DFT results

r2SCAN predicts that Ag₃ZnIn in P1̄, no. 2 has a principal plasma energy ratio ħω_p,mid/ħω_p,max of 0.96, a solar absorptance α_s (flat surface) of 22 %, a visible light transmittance of a film 10 nm thick of 21 %, a plasmonic FOM (−Re ε/Im ε) at 633 nm of 0.99, a R at 633 nm of 74 % and a reflectance contrast between polarisations at 633 nm of 6 points. r2SCAN predicts that La₄Cu₃Sb₈ in I4̄2m, no. 121 has a principal plasma energy ratio ħω_p,mid/ħω_p,max of 1, a solar absorptance α_s (flat surface) of 47 %, a visible light transmittance of a film 10 nm thick of 33 %, a plasmonic FOM (−Re ε/Im ε) at 633 nm of 0.00, a R at 633 nm of 41 % and a reflectance contrast between polarisations at 633 nm of 1 points. r2SCAN predicts that Mo5As4 in I4/m has a principal plasma energy ratio ħω_p,mid/ħω_p,max of 0.51, a solar absorptance α_s (flat surface) of 47 %, a visible light transmittance of a film 200 nm thick of 0.00 %, a plasmonic FOM (−Re ε/Im ε) at 555 nm of 0.00, a R at 555 nm of 48 % and a reflectance contrast between polarisations at 555 nm of 3 points. r2SCAN+rVV10 gives Ho2Mg in Cmcm a principal plasma energy ratio ħω_p,mid/ħω_p,max of 0.81, a solar absorptance α_s (flat surface) of 42 %, a visible light transmittance of a film 10 nm thick of 22 %, a plasmonic FOM (−Re ε/Im ε) at 633 nm of 0.00, a R at 633 nm of 53 % and a reflectance contrast between polarisations at 633 nm of 7 points. r2SCAN predicts that La₃IrSn in Pnma, no. 62 has a principal plasma energy ratio ħω_p,mid/ħω_p,max of 0.97, a solar absorptance α_s (flat surface) of 50 %, a visible light transmittance of a film 10 nm thick of 28 %, a plasmonic FOM (−Re ε/Im ε) at 633 nm of 0.00, a R at 633 nm of 49 % and a reflectance contrast between polarisations at 633 nm of 4 points. r2SCAN+rVV10 gives BaZnBi₂ in I4/mmm, no. 139 a principal plasma energy ratio ħω_p,mid/ħω_p,max of 1, a solar absorptance α_s (flat surface) of 51 % and a visible light transmittance of a film 10 nm thick of 33.8 %. r2SCAN predicts that ErMnSi in Pnma, no. 62 has a principal plasma energy ratio ħω_p,mid/ħω_p,max of 0.86, a solar absorptance α_s (flat surface) of 50 %, a visible light transmittance of a film 10 nm thick of 29 %, a plasmonic FOM (−Re ε/Im ε) at 633 nm of 0.00, a R at 633 nm of 44 % and a reflectance contrast between polarisations at 633 nm of 4 points. r2SCAN predicts that Ac₃Pt₇Cu₂ in R3̄m, no. 166 has a principal plasma energy ratio ħω_p,mid/ħω_p,max of 0.90, a solar absorptance α_s (flat surface) of 42 %, a visible light transmittance of a film 10 nm thick of 22 %, a plasmonic FOM (−Re ε/Im ε) at 633 nm of 0.03, a R at 633 nm of 57 % and a reflectance contrast between polarisations at 633 nm of 14 points. r2SCAN gives Os₃Si₇ in Im3̄m, no. 229 a principal plasma energy ratio ħω_p,mid/ħω_p,max of 1, a solar absorptance α_s (flat surface) of 52 %, a visible light transmittance of a film 200 nm thick of 1 %, a plasmonic FOM (−Re ε/Im ε) at 555 nm of 0.00, a R at 555 nm of 27 % and a reflectance contrast between polarisations at 555 nm of 0 points. r2SCAN predicts that CaPd₄Te₂ in P4₂/mnm, no. 136 has a principal plasma energy ratio ħω_p,mid/ħω_p,max of 0.31, a solar absorptance α_s (flat surface) of 50 %, a visible light transmittance of a film 10 nm thick of 29 %, a plasmonic FOM (−Re ε/Im ε) at 633 nm of 0.00, a R at 633 nm of 51 % and a reflectance contrast between polarisations at 633 nm of 4 points. r2SCAN gives ZrNbCu in P4/nmm a principal plasma energy ratio ħω_p,mid/ħω_p,max of 1, a solar absorptance α_s (flat surface) of 40 %, a visible light transmittance of a film 200 nm thick of 0.00 %, a plasmonic FOM (−Re ε/Im ε) at 555 nm of 0.00, a R at 555 nm of 55 % and a reflectance contrast between polarisations at 555 nm of 3 points. r2SCAN predicts that CrAl₇ in Fm3̄m, no. 225 has a principal plasma energy ratio ħω_p,mid/ħω_p,max of 1, a solar absorptance α_s (flat surface) of 24 %, a visible light transmittance of a film 10 nm thick of 10 %, a plasmonic FOM (−Re ε/Im ε) at 633 nm of 0.55, a R at 633 nm of 75 % and a reflectance contrast between polarisations at 633 nm of 0 points.